DFT results

wurtzite ZnSe (P63mc) by PBE → theoretical largest spacing between adjacent energy levels near the Fermi level 1.202 eV, theoretical HOMO-LUMO energy gap ΔE_HL 1.202 eV; vs experiment: band gap = 2.8 eV (wurtzite, 300 K, direct)
TiSn3S7Se, V_Sn^{0} (next to 5 S and 1 Se) in a sheet, 36-atom host supercell by r2SCAN → height difference Δz between the highest and lowest atoms 3.485 Å, mean radial displacement of the defect's first coordination shell (positive outward) -0.028 Å, greatest distance moved by any host atom 1.157 Å
BaSrSnTiO6 (Pmm2) by LAK (remark: doubtful: it includes the strain energy of another functional's geometry) → heat of formation -2.99 eV/atom
triclinic magnesium pyroborate, N_O (site 1 of 5), 10% N-doped by LDA → net spin magnetization integrated over the cell 1 μB, maximum site-projected spin moment 0.304 μB
ordered Sn0.5Ge0.5Se (#26), 2D slab, 1L by PBE0@PBE (remark: doubtful) → ionization potential 4.82 eV
Sc2GaN3 (#164) by PBE → heat of formation -1.25 eV/atom
InGaAlN3 (P3m1), neutral In vacancy (site 2 of 2), 36-atom cell, from the pure elements by PBE → E_form 5.36 eV
Cr2MoWN4 (#10) by PET-OMat-S (machine-learned potential) → mixing energy relative to CrMoN2 and CrWN2 in the P-3m1 structure -1.594 meV/atom